Simulation summary

SrCo2Br6 (space group C2/c); r2SCAN+U+rVV10; Co–Br nearest-neighbor distance 2.37 angstrom; Sr–Br nearest-neighbor distance 3.02 angstrom
Mo2RhPt5 (space group Amm2); r2SCAN meta-GGA; spectral position of the reflectivity minimum 580 nm; reflectance at the dip 62 %
BaZnGaF7 (space group P21/c); r2SCAN shifted to the HSE06 gap; energy at which direct absorption first reaches 1 per micrometre 8.32 eV; calculated absorption onset energy minus bandgap 0.91 eV; energy at which direct absorption first reaches 10 per micrometre 9.00 eV; α_direct at λ = 589 nm 0.00 per μm; ideal solar cell efficiency η (thickness L = 0.5 μm, direct absorption) 0.0 %
Mn2CrGa (space group Fm-3m); r2SCAN meta-GGA; local magnetic moment on Mn 3.75 μ_B; local magnetic moment on Cr -3.21 μ_B
TaNbGaC (space group P63mc); r2SCAN meta-GGA; EFG tensor eigenvalue V_zz for C 0.15 ×10²¹ V/m²; asymmetry parameter of the electric field gradient at C 0.00
FeGa2O4 (space group I41/amd); HSE06 hybrid DFT; calculated direct gap E_g^dir 2.16 eV
Sr4AsP2 (space group I-42d); r2SCAN+rVV10; unscreened Drude plasma energy 1.65 eV; ħω of the lowest plasmon 1.38 eV; optical transparency window width ΔE above the plasmon 0.00 eV; opaque-surface solar absorptance α_sol 72 %; VLT (10 nm film) 88 %; energy width ΔE of the hyperbolic window 0.00 eV
KLiMnS2 (space group I-4m2); r2SCAN meta-GGA; DOS effective mass m_d* of the conduction band 3.7 m0; effective density of states in the conduction band at room temperature 1.8e+20 cm⁻³; gap to the next-higher conduction band in the same spin channel 0.09 eV; m_h* 1.2 m0; m*_DOS,h 1.2 m0; VB effective density of states at room temperature 3.1e+19 cm⁻³
CuTi4Se8 (space group F-43m); r2SCAN meta-GGA; cell volume per atom 21.8 Å³ per atom
Pd2SBr2 (space group I41/amd); r2SCAN+rVV10; electron effective mass 1.00 m0
PdSnSe2 (space group Pmn21); r2SCAN meta-GGA; spectral position of the reflectivity minimum 560 nm; reflectance at the dip 48 %
Ti2GeC (space group R-3m); r2SCAN meta-GGA; interband ε_2 at 3 eV 14; interband ε_2 at 5 eV 12
Cu3O2(SeO4) (space group Cmcm); r2SCAN+U; largest sphere-integrated spin magnetic moment 0.66 μ_B; energy of the lowest competing magnetic order relative to the lowest altermagnetic order -26 meV per magnetic atom
Li5YS4 (space group Immm); r2SCAN meta-GGA; electron effective mass 0.57 m0
K2Mg2SbP (space group P4mm); r2SCAN+rVV10; ab-plane hole mass 0.43 m0; m*_h,∥c 28 m0
Yb2AmTaO6 (space group P21/c); r2SCAN meta-GGA; absolute local spin moment on Yb including SOC 0.21 μ_B; absolute local spin moment on Am including SOC 5.53 μ_B; total spin moment M_spin with spin–orbit coupling (SOC) 6.02 μB per formula unit